Simulation summary

NH2NH adsorbed on the (321) face of molybdenum with an existing adlayer of 1.8 acac/nm² (1.67 nm² cell, acac: acetylacetonate) was studied in rev-vdW-DF2 (remark: the layer has a lower arrangement that the search missed), where its total net Bader charge summed over the adsorbate atoms equals -0.55 e, its adsorption-induced work function change equals -0.22 eV and its highest harmonic vibrational frequency of the adsorbate equals 3331 cm-1.